Simulation summary

With DFT (PBEsol), we obtain for B2Al2NAs3 (C2, no. 5) a formation energy of -0.2 eV/atom.
Calculations on SrLaAu2P2 (P-3m1) with SOGGA yield a formation energy of -1.0 eV/atom.
Calculations on SnCuS2 (Pmna, no. 53) with DFT (PBEsol) yield a formation energy of -0.1 eV/atom.
With hybrid DFT (HSE06), we obtain for La2CF2 (P-3m1) a formation energy of -2.5 eV/atom.
Calculations on Al5N2P2As (R3m) with r2SCAN+rVV10 yield a formation energy of -0.7 eV/atom.
With DFT-LDA, we obtain for Mo3Ni (Pm-3n, no. 223) a formation energy of 0.0 eV/atom.
Calculations on CuGaTeSe (Cc, no. 9) with DFT (PBEsol) yield a formation energy of -0.3 eV/atom.
Calculations on lutetium digermanate (C2/m, no. 12) with DFT-LDA (remark: doubtful: it includes the strain energy of another functional's geometry) yield a formation energy of -2.9 eV/atom.
With optB88-vdW, we obtain for LaIr (P6_3/mmc, no. 194) a formation energy of -0.7 eV/atom.
Calculations on SrPb5Si2Cl4 (C2/m, no. 12) with DFT (PBEsol) (remark: doubtful: it relaxed to a cell whose proportions differ from the given one's by over 8%) yield a formation energy of -0.6 eV/atom.
Calculations on Zn2HfO4 (Fd-3m, no. 227) with DFT (PBEsol) yield a formation energy of -2.2 eV/atom.
Calculations on A15 Nb3Pt (Pm-3n) with DFT-LDA yield a formation energy of -0.4 eV/atom.
Calculations on BaSrAuGa (R3m, no. 160) with hybrid DFT (HSE06) yield a formation energy of -0.5 eV/atom.
Calculations on Zn4STe3 (Cm, no. 8) with hybrid DFT (HSE06) yield a formation energy of -0.7 eV/atom.
Calculations on PtPN (P2_13, no. 198) with MS-PBEl yield a formation energy of -0.2 eV/atom.
Calculations on ScGaAl2N4 (Cmmm) with RPA@r2SCAN yield a formation energy of -1.2 eV/atom.
With optB86b-vdW, we obtain for Pt4SSe7 (P3m1, no. 156) (remark: doubtful: it includes the strain energy of another functional's geometry) a formation energy of -0.4 eV/atom.
With DFT-LDA, we obtain for Li6NO5I (F-43m, no. 216) a formation energy of -1.7 eV/atom.
With DFT (PBEsol), we obtain for GePtS3Se (C2/m, no. 12) a formation energy of -0.4 eV/atom.
With DFT (PBEsol), we obtain for Ba2SrCaTe4 (I4/mmm) a formation energy of -1.7 eV/atom.
With MACE-MPA-0 (machine-learned potential), we obtain for Ca4ZnO5 (I4, no. 79) a formation energy of -2.7 eV/atom.
Calculations on Y2Ni2Te (P-6m2) with RPA@r2SCAN (remark: doubtful: it includes the strain energy of another functional's geometry) yield a formation energy of -0.9 eV/atom.
Calculations on Lu2In3Ga3N8 (P3m1, no. 156) with DFT (r2SCAN) yield a formation energy of -0.6 eV/atom.
Calculations on Cs2Rb2AuI2Cl (P2/m, no. 10) with AM05 (remark: doubtful: it includes the strain energy of another functional's geometry) yield a formation energy of -1.3 eV/atom.
With hybrid DFT (HSE06), we obtain for BaSrCu2Sb2 (Imm2, no. 44) a formation energy of -0.9 eV/atom.
Calculations on Au2In2B (Immm, no. 71) with r2SCAN+SOC (remark: doubtful: it includes the strain energy of another functional's geometry) yield a formation energy of 0.3 eV/atom.
With r2SCAN+D3(BJ)-ATM, we obtain for Ca3P2O8 (C2/m, no. 12) a formation energy of -3.2 eV/atom. Experiment gives Ca3P2O8 (β, R3c) a formation enthalpy of -4120.8 kJ/mol (single crystal, 298 K).
Calculations on TaNiSi (P-62m) with DFT (r2SCAN) yield a formation energy of -0.6 eV/atom.
Calculations on diindium tritelluride (I4_1md, no. 109) with DFT (r2SCAN) yield a formation energy of -0.4 eV/atom. As measured, In2Te3 (F-43m) has a formation enthalpy of -47 kcal/mol (298 K).
With MS2, we obtain for ZrPd2Cd (Fm-3m) a formation energy of -0.6 eV/atom.
With DFT-LDA, we obtain for Ti3Al5 (Cmmm) (remark: doubtful: it includes the strain energy of another functional's geometry) a formation energy of -0.4 eV/atom.
With r2SCAN+D3(BJ)-ATM, we obtain for Ga4CO4 (I-4, no. 82) (remark: doubtful: it includes the strain energy of another functional's geometry) a formation energy of -1.5 eV/atom.